{"compound": "aqueous-phase Ge–Cl scission of Ge(OH)3-Cl by the OH⁻ ion", "system": "explicit solvation by 3 further H2O, 1 mol dm⁻³ etchant, by an associative mechanism", "method": "r2SCAN-D4/SMD//B3LYP-D4", "remark": "this method missed its lab check", "activation free energy at 25 °C (largest rise from the reactants or any earlier minimum) [kJ mol⁻¹]": 30.2, "log10 of the pseudo-first-order Eyring rate constant per bond in s⁻¹ at 25 °C and 1 mol/L etchant": 7.5}
{"compound": "H2PO4⁻-induced splitting of SiF3-OSi(OH)3 (SiO2 model cluster) at its Si–O bond under aqueous conditions", "system": "explicit solvation by 3 further H2O, 1 mol dm⁻³ etchant, by an associative mechanism", "method": "ωB97M-V/C-PCM//B3LYP-D4", "remark": "this method missed its lab check", "activation free energy at 25 °C (largest rise from the reactants or any earlier minimum) [kJ mol⁻¹]": 40.9, "log10 of the pseudo-first-order Eyring rate constant per bond in s⁻¹ at 25 °C and 1 mol/L etchant": 5.6}
{"compound": "H2PO4⁻-promoted hydrolytic scission of the Si–N bond of the Si3N4 model cluster Si(NHSiH3)2(OH)-NHSiH3 in water", "system": "explicit solvation by 3 further H2O, 1 mol dm⁻³ etchant, associative mechanism as an alternative to the lowest route found", "method": "PBE0-D3(BJ)/SMD//B3LYP-D4", "remark": "this method missed its lab check; ωB97M-V's Si-N barriers are far below those from measured etch rates", "activation free energy at 25 °C (largest rise from the reactants or any earlier minimum) [kJ mol⁻¹]": 70.8}
{"compound": "the aqueous cleavage of the Si-N bond of SiH(NH2)2-NHSiH3 (a cluster model of hydrogen-rich nitride or polysilazane) by water", "system": "3 further explicit waters, in pure water, associative path", "method": "DLPNO-CCSD(T)/CBS//B3LYP-D4 plus ωB97M-V/SMD solvation", "remark": "this method missed its lab check; ωB97M-V's Si-N barriers are far below those from measured etch rates", "activation free energy at 25 °C (largest rise from the reactants or any earlier minimum) [kJ mol⁻¹]": 83.1, "common logarithm of the transition-state theory (TST) rate per bond per second in pure water at 25 °C": -1.8}
{"compound": "OH⁻-induced splitting of Si(NH2)3-NHBH2 (SiBN model cluster) at its Si–N bond under aqueous conditions", "system": "explicit solvation by 3 further H2O, 1 mol dm⁻³ etchant, by an associative mechanism", "method": "PBE0-D3(BJ)/SMD//B3LYP-D4", "remark": "this method missed its lab check; ωB97M-V's Si-N barriers are far below those from measured etch rates", "activation free energy at 25 °C (largest rise from the reactants or any earlier minimum) [kJ mol⁻¹]": 68.3, "log10 of the pseudo-first-order Eyring rate constant per bond in s⁻¹ at 25 °C and 1 mol/L etchant": 0.8}
{"compound": "aqueous cleavage of the Si-H bond of Si(OSiH3)3-H (a cluster model of silicon's native oxide) by acid hydrolysis with H3O⁺", "system": "explicit solvation by 3 further H2O, 1 mol dm⁻³ etchant, by an associative mechanism", "method": "ωB97M-V/SMD//B3LYP-D4", "remark": "this method missed its lab check; probably too high, as the hydronium must stay beside the bond", "activation free energy at 25 °C (largest rise from the reactants or any earlier minimum) [kJ mol⁻¹]": 141.2, "log10 of the pseudo-first-order Eyring rate constant per bond in s⁻¹ at 25 °C and 1 mol/L etchant": -11.9, "log10 of the dilute-limit bimolecular TST rate constant per bond in M⁻¹ s⁻¹ at 25 °C": -11.9}
{"compound": "aqueous oxidation of the Si-C bond of Si(OSiH3)3-CH3 (a cluster model of a low-k organosilicate) by HO2⁻", "system": "1 M etchant, +3 explicit H2O, multi-step oxidation", "method": "ωB97M-V/SMD//B3LYP-D4", "remark": "this method missed its lab check; probably too high, as this functional overestimates saddles with a long O-O bond", "activation free energy at 25 °C (largest rise from the reactants or any earlier minimum) [kJ mol⁻¹]": 120.8, "log10 of the pseudo-first-order Eyring rate constant per bond in s⁻¹ at 25 °C and 1 mol/L etchant": -8.4, "log10 of the dilute-limit bimolecular TST rate constant per bond in M⁻¹ s⁻¹ at 25 °C": -8.4}
{"compound": "OH⁻-induced B–O cleavage of the anionic cluster [B(OH)3-OSiH3]⁻ (a borosilicate glass model) in water", "system": "with 3 extra water molecules treated explicitly, 1 mol L⁻¹ etchant, via a dissociative pathway", "method": "r2SCAN-D4/SMD//B3LYP-D4", "remark": "this method missed its lab check; continuum solvation is poor at so high a charge", "activation free energy at 25 °C (largest rise from the reactants or any earlier minimum) [kJ mol⁻¹]": 49.9, "log10 of the pseudo-first-order Eyring rate constant per bond in s⁻¹ at 25 °C and 1 mol/L etchant": 4.1}
{"compound": "the aqueous cleavage of the Si-O bond of Si(OH)3-OCH3 (a cluster model of deposited SiO2) by HF2⁻", "system": "3 further explicit waters, etchant at 1 mol/L, associative path", "method": "PBE0-D3(BJ)/SMD//B3LYP-D4", "remark": "this method missed its lab check", "activation free energy at 25 °C (largest rise from the reactants or any earlier minimum) [kJ mol⁻¹]": 52.4, "log10 of the pseudo-first-order Eyring rate constant per bond in s⁻¹ at 25 °C and 1 mol/L etchant": 3.6}
{"compound": "reaction Si(OH)3-SiH3 + NH2O⁻ (Si-Si cleavage, aqueous, Si cluster model)", "system": "explicit solvation by 3 further H2O, 1 mol dm⁻³ etchant, by an associative mechanism", "method": "ωB97M-V/SMD//B3LYP-D4", "remark": "this method missed its lab check; B3LYP-D4 and ωB97M-V disagree, so the saddle may be misplaced", "activation free energy at 25 °C (largest rise from the reactants or any earlier minimum) [kJ mol⁻¹]": 39.3, "log10 of the pseudo-first-order Eyring rate constant per bond in s⁻¹ at 25 °C and 1 mol/L etchant": 5.9}
{"compound": "wet-etch step in which H3PO4 in water breaks the Ge-O bond of Ge(OH)2F-OSiH3 (cluster model of the oxide formed on SiGe)", "system": "explicit solvation by 3 further H2O, 1 mol dm⁻³ etchant, by an associative mechanism", "method": "r2SCAN-D4/SMD//B3LYP-D4", "remark": "this method missed its lab check", "activation free energy at 25 °C (largest rise from the reactants or any earlier minimum) [kJ mol⁻¹]": 50.4, "log10 of the pseudo-first-order Eyring rate constant per bond in s⁻¹ at 25 °C and 1 mol/L etchant": 4.0}
{"compound": "Ge–Si bond cleavage in GeF3-SiH3 (a cluster model of SiGe) by F⁻ in aqueous solution", "system": "explicit solvation by 3 further H2O, 1 mol dm⁻³ etchant, by an associative mechanism", "method": "r2SCAN-D4/SMD//B3LYP-D4", "remark": "this method missed its lab check; ωB97M-V's barriers for Ge and SiGe are far above those from measured etch rates", "activation free energy at 25 °C (largest rise from the reactants or any earlier minimum) [kJ mol⁻¹]": 135.0, "log10 of the pseudo-first-order Eyring rate constant per bond in s⁻¹ at 25 °C and 1 mol/L etchant": -10.9}
{"compound": "the aqueous cleavage of the Ge-H bond of GeH2(SiH3)-H (a cluster model of SiGe) by water", "system": "3 further explicit waters, in pure water, direct path with no adduct", "method": "PBE0-D3(BJ)/SMD//B3LYP-D4", "remark": "this method missed its lab check; ωB97M-V's barriers for Ge and SiGe are far above those from measured etch rates", "activation free energy at 25 °C (largest rise from the reactants or any earlier minimum) [kJ mol⁻¹]": 177.4, "common logarithm of the transition-state theory (TST) rate per bond per second in pure water at 25 °C": -18.3}
{"compound": "aqueous cleavage of the B-N bond of B(NH2)(OH)-NHB(NH2)2 (a cluster model of boron nitride) by HF with H3O⁺", "system": "3 additional explicit water molecules, 1 M preassociated etchant, associative pathway", "method": "r2SCAN-D4/SMD//B3LYP-D4", "remark": "this method missed its lab check; probably overstates the barrier, as another protonated group would leave first; rough, as its top isn't a saddle", "activation free energy at 25 °C (largest rise from the reactants or any earlier minimum) [kJ mol⁻¹]": 63.8, "log₁₀(k_TST/s⁻¹) per bond (25 °C, [preassociated etchant] = 1 M)": 1.6}
{"compound": "aqueous oxidation of the Si-H bond of Si(SiH3)3-H (a cluster model of silicon) by H2O2 with HF", "system": "one-step oxidation mechanism, with 3 additional explicit waters, etchant as a preformed complex at 1 M", "method": "LC-ωPBE-D3(BJ)/SMD//B3LYP-D4", "remark": "this method missed its lab check; B3LYP-D4 and ωB97M-V disagree, so the saddle may be misplaced", "activation free energy at 25 °C (largest rise from the reactants or any earlier minimum) [kJ mol⁻¹]": 182.0, "log₁₀(k_TST/s⁻¹) per bond (25 °C, [preassociated etchant] = 1 M)": -19.1}
{"compound": "aqueous oxidation of the Si-H bond of Si(OSiH3)(SiH3)2-H (a cluster model of silicon's native oxide) by peracetic acid", "system": "concerted oxidation pathway, an alternative to the lowest one located, 3 additional explicit waters, etchant concentration 1 mol/L", "method": "LC-ωPBE-D3(BJ)/SMD//B3LYP-D4", "remark": "this method missed its lab check", "activation free energy at 25 °C (largest rise from the reactants or any earlier minimum) [kJ mol⁻¹]": 160.3}
{"compound": "HF-assisted oxidation by H2O2 in water of the Si-Ge bond in a Si(GeH3)(OH)2-GeH3 cluster representing SiGe", "system": "3 more explicit waters, c(etchant) = 1 mol/L, etchant preassembled, oxidation in multiple steps", "method": "PBE0-D3(BJ)/SMD//B3LYP-D4", "remark": "this method missed its lab check; ωB97M-V's barriers for Ge and SiGe are far above those from measured etch rates", "activation free energy at 25 °C (largest rise from the reactants or any earlier minimum) [kJ mol⁻¹]": 77.9, "log₁₀(k_TST/s⁻¹) per bond (25 °C, [preassociated etchant] = 1 M)": -0.9}
{"compound": "wet-etch step in which H3PO4 in water breaks the Ga-Sb bond of the GaSb cluster model GaCl2(H2O)-SbH2", "system": "reactants plus 3 explicit H2O, etchant conc. 1 M, direct non-adduct route", "method": "LC-ωPBE-D3(BJ)/SMD//B3LYP-D4", "remark": "this method missed its lab check; a lower path may exist; the metal has fewer neighbors than in many solids, so may react far more easily than its film; the metal may hold too few waters; ωB97M-V's barriers on metals are below measured ones", "overall free-energy barrier ΔG‡ (25 °C, largest climb from the reactants or any earlier minimum, even an off-pathway one) [kJ mol⁻¹]": 113.0, "log10 of the pseudo-first-order Eyring rate constant per bond in s⁻¹ at 25 °C and 1 mol/L etchant": -7.0}
{"compound": "wet chemical oxidation of the In-Sb bond in InSb (cluster model In(OH)2(H2O)-SbH2) by aqueous H2O2", "system": "+3 explicit H₂O, c(etchant) = 1 mol/L, stepwise oxidation, alternative to the most favorable path found", "method": "ωB97M-V/SMD//B3LYP-D4", "remark": "this method missed its lab check; probably too high, as this functional overestimates saddles with a long O-O bond; the metal has fewer neighbors than in many solids, so may react far more easily than its film; the metal may hold too few waters; ωB97M-V's barriers on metals are below measured ones", "activation free energy at 25 °C (largest rise from the reactants or any earlier minimum) [kJ mol⁻¹]": 123.2}
{"compound": "the aqueous cleavage of the Si-As bond of SiH2(OH)-AsH2 (a cluster model of arsenic-doped silicon) by OH⁻", "system": "3 further explicit waters, etchant at 1 mol/L, associative path", "method": "DLPNO-CCSD(T)/CBS//B3LYP-D4 plus ωB97M-V/SMD solvation", "remark": "this method missed its lab check", "activation free energy at 25 °C (largest rise from the reactants or any earlier minimum) [kJ mol⁻¹]": 60.7, "log10 of the pseudo-first-order Eyring rate constant per bond in s⁻¹ at 25 °C and 1 mol/L etchant": 2.2}
{"compound": "HF2⁻-induced splitting of Si(NH2)3-NHCH3 (SiCN model cluster) at its Si–N bond under aqueous conditions", "system": "explicit solvation by 3 further H2O, 1 mol dm⁻³ etchant, by an associative mechanism", "method": "PBE0-D3(BJ)/SMD//B3LYP-D4", "remark": "this method missed its lab check; ωB97M-V's Si-N barriers are far below those from measured etch rates", "activation free energy at 25 °C (largest rise from the reactants or any earlier minimum) [kJ mol⁻¹]": 31.0, "log10 of the pseudo-first-order Eyring rate constant per bond in s⁻¹ at 25 °C and 1 mol/L etchant": 7.4}
{"compound": "hydrolysis of the Si–N bond in the SiCN cluster model Si(CH3)2(NH2)-NHSiH3 by H2O in aqueous solution", "system": "microsolvated by 3 additional waters, in pure water, direct adduct-free channel", "method": "ωB97M-V/SMD//B3LYP-D4", "remark": "this method missed its lab check; a lower path may exist; ωB97M-V's Si-N barriers are far below those from measured etch rates", "activation free energy at 25 °C (largest rise from the reactants or any earlier minimum) [kJ mol⁻¹]": 117.2, "common logarithm of the transition-state theory (TST) rate per bond per second in pure water at 25 °C": -7.7}
{"compound": "the aqueous cleavage of the Si-N bond of Si(NHSiH3)(NH2)2-NHSiH3 (a cluster model of silicon nitride) by water (helped by H3PO4)", "system": "3 further explicit waters, etchant at 1 mol/L, associative path", "method": "ωB97M-V/SMD//B3LYP-D4", "remark": "this method missed its lab check; probably overstates the barrier, as another protonated group would leave first; ωB97M-V's Si-N barriers are far below those from measured etch rates", "activation free energy at 25 °C (largest rise from the reactants or any earlier minimum) [kJ mol⁻¹]": 35.2, "log10 of the pseudo-first-order Eyring rate constant per bond in s⁻¹ at 25 °C and 1 mol/L etchant": 6.6}
{"compound": "the aqueous cleavage of the Si-N bond of Si(NH2)2F-NHSiH3 (a cluster model of silicon nitride) by water", "system": "2 further explicit waters, in pure water, associative path", "method": "ωB97M-V/SMD//B3LYP-D4", "remark": "this method missed its lab check; ωB97M-V's Si-N barriers are far below those from measured etch rates", "activation free energy at 25 °C (largest rise from the reactants or any earlier minimum) [kJ mol⁻¹]": 67.5, "common logarithm of the transition-state theory (TST) rate per bond per second in pure water at 25 °C": 1.0}
{"compound": "OH⁻-induced splitting of Ge(OH)3-OGeH3 (GeO2 model cluster) at its Ge–O bond under aqueous conditions", "system": "explicit solvation by 3 further H2O, 1 mol dm⁻³ etchant, by an associative mechanism", "method": "PBE0-D3(BJ)/SMD//B3LYP-D4", "remark": "this method missed its lab check", "activation free energy at 25 °C (largest rise from the reactants or any earlier minimum) [kJ mol⁻¹]": 38.9, "log10 of the pseudo-first-order Eyring rate constant per bond in s⁻¹ at 25 °C and 1 mol/L etchant": 6.0}
{"compound": "Si-N bond breaking by F⁻ (aqueous, SiO_xN_y cluster model Si(OSiH3)3-NHSiH3)", "system": "explicit solvation by 3 further H2O, 1 mol dm⁻³ etchant, by an associative mechanism", "method": "ωB97M-V/SMD//B3LYP-D4", "remark": "this method missed its lab check; ωB97M-V's Si-N barriers are far below those from measured etch rates", "activation free energy at 25 °C (largest rise from the reactants or any earlier minimum) [kJ mol⁻¹]": 83.8, "log10 of the pseudo-first-order Eyring rate constant per bond in s⁻¹ at 25 °C and 1 mol/L etchant": -1.9, "log10 of the dilute-limit bimolecular TST rate constant per bond in M⁻¹ s⁻¹ at 25 °C": -1.9}
{"compound": "Si–N bond-breaking reaction between HF and Si(NH2)2F-NHSiH3 (silicon nitride in the cluster approximation) under aqueous conditions", "system": "1 further explicit water, etchant at 1 mol/L, an alternative to the lowest path found, associative path", "method": "ωB97M-V/C-PCM//B3LYP-D4", "remark": "this method missed its lab check; ωB97M-V's Si-N barriers are far below those from measured etch rates", "activation free energy at 25 °C (largest rise from the reactants or any earlier minimum) [kJ mol⁻¹]": 100.1}
{"compound": "the aqueous cleavage of the Si-O bond of Si(OH)2F-OSi(OH)3 (a cluster model of SiO2) by H3PO4", "system": "3 further explicit waters, etchant at 1 mol/L, associative path", "method": "ωB97M-V/SMD//B3LYP-D4", "remark": "this method missed its lab check", "activation free energy at 25 °C (largest rise from the reactants or any earlier minimum) [kJ mol⁻¹]": 51.5, "log10 of the pseudo-first-order Eyring rate constant per bond in s⁻¹ at 25 °C and 1 mol/L etchant": 3.8, "log10 of the dilute-limit bimolecular TST rate constant per bond in M⁻¹ s⁻¹ at 25 °C": 3.8}
{"compound": "Si–N bond cleavage by HF together with H3O⁺ in the silicon nitride cluster model Si(NH2)2F-NHSiH3 in aqueous solution", "system": "explicit solvation by 3 extra waters, 1 molar etchant in preassociated form, associative channel, distinct from the lowest channel identified", "method": "LC-ωPBE-D3(BJ)/SMD//B3LYP-D4", "remark": "this method missed its lab check; ωB97M-V's Si-N barriers are far below those from measured etch rates", "activation free energy at 25 °C (largest rise from the reactants or any earlier minimum) [kJ mol⁻¹]": 34.0}
{"compound": "Si-C bond-breaking step in wet etching of low-k OSG (modeled by the SiF3-CH3 cluster) by aqueous F⁻", "system": "explicit solvation by 3 further H2O, 1 mol dm⁻³ etchant, by an associative mechanism", "method": "DLPNO-CCSD(T)/CBS//B3LYP-D4 plus ωB97M-V/SMD solvation", "remark": "this method missed its lab check", "overall free-energy barrier ΔG‡ (25 °C, largest climb from the reactants or any earlier minimum, even an off-pathway one) [kJ mol⁻¹]": 135.1, "log10 of the pseudo-first-order Eyring rate constant per bond in s⁻¹ at 25 °C and 1 mol/L etchant": -10.9}
{"compound": "wet-etch step in which NH3 in water breaks the Ti-O bond of the TiO2 cluster model Ti(OH)3-OTi(OH)3", "system": "3 additional explicit water molecules, 1 M etchant, pathway in which the metal first binds the incoming group", "method": "ωB97M-V/SMD//B3LYP-D4", "remark": "this method missed its lab check; the metal has fewer neighbors than in many solids, so may react far more easily than its film; the metal may hold too few waters; ωB97M-V's barriers on metals are below measured ones; forms with a further bridge, which can be much lower, were left out", "activation free energy at 25 °C (largest rise from the reactants or any earlier minimum) [kJ mol⁻¹]": 53.8, "log10 of the pseudo-first-order Eyring rate constant per bond in s⁻¹ at 25 °C and 1 mol/L etchant": 3.4}
{"compound": "Si–Si backbond rupture by HF2⁻ in an aqueous medium at a Si(111) site modeled as a SiH-Si corner of a Si10 cage with H termination", "system": "explicit solvation by 3 further H2O, 1 mol dm⁻³ etchant, by an associative mechanism", "method": "ωB97M-V/SMD//B3LYP-D4", "remark": "this method missed its lab check; a lower path may exist", "activation free energy at 25 °C (largest rise from the reactants or any earlier minimum) [kJ mol⁻¹]": 112.8, "log10 of the pseudo-first-order Eyring rate constant per bond in s⁻¹ at 25 °C and 1 mol/L etchant": -7.0, "log10 of the dilute-limit bimolecular TST rate constant per bond in M⁻¹ s⁻¹ at 25 °C": -7.0}